formula; system; functional; result
transition state of the gas-phase protolysis Pt(CH3)2CpI + HI → Pt(CH3)CpI2 + CH4; singlet path, step 1 of 2; ωB97X-D3(BJ); "Pt-C distance (bond that the reaction breaks) 2.24 Å; Pt-C Mayer bond order (bond that the reaction breaks) 0.60; H-I distance (bond that the reaction breaks) 2.15 Å; H-I Mayer bond order (bond that the reaction breaks) 0.48; Pt-I distance (bond that the reaction forms) 3.74 Å; Pt-I Mayer bond order (bond that the reaction forms) 0.08"
gas-phase ligand exchange Pt(MeCp)(CH3)3 + GeH4 → PtH(MeCp)(CH3)2 + GeH3CH3; -; ωB97X-D3(BJ); "Pt-C distance (reacting bond in the first reactant) 2.05 Å; Pt-C Mayer bond order (reacting bond in the first reactant) 0.95; Hirshfeld charge on the Pt in the first reactant 0.49 e; Ge-H distance (reacting bond in the second reactant) 1.53 Å; Ge-H Mayer bond order (reacting bond in the second reactant) 0.96; Hirshfeld charge on the Ge in the second reactant 0.24 e"
the reactant complex of the gas-phase insertion Pt(MeCp)(CH3)3 + SiHCl → Pt(SiHClCH3)(MeCp)(CH3)2; singlet; ωB97X-D3(BJ); "Pt-C distance (bond that the reaction breaks) 2.07 Å; Pt-C Mayer bond order (bond that the reaction breaks) 0.93; Pt-Si distance (bond that the reaction forms) 2.95 Å; Pt-Si Mayer bond order (bond that the reaction forms) 0.21; Si-C distance (bond that the reaction forms) 2.88 Å; Si-C Mayer bond order (bond that the reaction forms) 0.08"
post-reactive complex in the gas-phase reaction of Pt(CH2CHCH2)2 with HBr to give Pt(CH2CHCH2)Br and CH3CHCH2; singlet; ωB97X-D3(BJ); "Pt-C distance (bond that the reaction breaks) 2.18 Å; Pt-C Mayer bond order (bond that the reaction breaks) 1.06; H-Br distance (bond that the reaction breaks) 4.11 Å; H-Br Mayer bond order (bond that the reaction breaks) 0.00; Pt-Br distance (bond that the reaction forms) 2.46 Å; Pt-Br Mayer bond order (bond that the reaction forms) 0.72"